Calculated properties

* Re1 S1 Te1 (F-43m, no. 216), substitutional Ge on the Re site, 1 in every 16 substituted: optB86b-vdW (remark: doubtful: it includes the strain energy of another functional's geometry) substitutional energy 1.62 eV
* Mg9 Sr1 Y2 (C2/m, no. 12), substitutional Ca on the Mg site (site 2 of 3), 1 in every 27 substituted: MACE-MPA-0 (machine-learned potential) substitutional energy 0.41 eV
* C3 Hf2 V1 (P-3m1, no. 164), substitutional B on the C site (next to 3 Hf and 3 V), 1 in every 12 substituted: PBEsol substitutional energy 0.48 eV
* La2 O6 Sn1 Sr1 (P2_1/c, no. 14), substitutional Nb on the Sn site, 1 in every 4 substituted: MACE-MPA-0 (machine-learned potential) substitutional energy -3.39 eV
* Ag1 Mg4 Y5 (P4/mmm, no. 123), substitutional Hf on the Y site (site 3 of 3), 1 in every 20 substituted: PET-OMat-S (machine-learned potential) substitutional energy 1.10 eV
* gallium monoselenide (GaSe) (P-6m2, no. 187), substitutional Mg on the Se site (site 2 of 2), 1 in every 16 substituted: r2SCAN+rVV10+SOC (remark: doubtful: it includes the strain energy of another functional's geometry) substitutional energy 2.92 eV
* Cu5 S7 Si2 (P1, no. 1), substitutional Ni on the Cu site (site 3 of 3), 1 in every 10 substituted: PBEsol substitutional energy 0.22 eV
* In1 Sr2 (P31m, no. 157), substitutional Mg on the In site (6-fold site), 1 in every 9 substituted: HSE06 (remark: doubtful: it relaxed to a cell whose proportions differ from the given one's by over 8%) substitutional energy 1.40 eV
* Al1 O6 Sr2 Zr1 (I4/mmm, no. 139), substitutional S on the O site, 1 in every 18 substituted: r²SCAN (remark: doubtful) substitutional energy 3.71 eV
* Br2 Nb1 Se2 (C2/m, no. 12), substitutional Te on the Se site (site 1 of 2), 1 in every 20 substituted: vdW-DF-cx (remark: doubtful: it includes the strain energy of another functional's geometry) substitutional energy 0.51 eV
* Al1 Ba1 Sr1 Zn1 (R3m, no. 160), substitutional K on the Sr site, 1 in every 7 substituted: PBEsol substitutional energy 0.77 eV
* Ga5 In1 Sb6 (P2, no. 3), substitutional Sn on the Sb site (next to 3 Ga and 1 In), 1 in every 12 substituted: r2SCAN+D3(BJ) (remark: doubtful) substitutional energy 0.69 eV
* HgZnTe2 (P2), Ga substituting for Zn (site 2 of 2), 1 in 6: MACE-MPA-0 (machine-learned potential) substitutional energy 0.65 eV
* chalcopyrite cadmium tin diphosphide, substitutional Ag on the Sn site, 1 in every 8 substituted: HSE06 (remark: doubtful) substitutional energy 3.33 eV
* cubic strontium titanium trioxide (Pm-3m, no. 221), substitutional Rh on the Sr site, 1 in every 8 substituted: PBEsol (remark: doubtful: the cell's symmetry or starting geometry may have kept it from a lower structure) substitutional energy 9.82 eV
* Ga3 Ni4 Sn1 Sr2 (C222, no. 21), substitutional Al on the Ga site (4-fold site), 1 in every 9 substituted: HSE06 substitutional energy -0.04 eV